a C dangling bond (backed by three C) with added H near the interface of SiO2 on diamond(111) (0.9 Å into the diamond from interface 2) was studied in HISS (remark: one site in one model; shallow levels aren't counted; a lower structure may be missing), where its stable charge across the gap of diamond equals 0.00 e.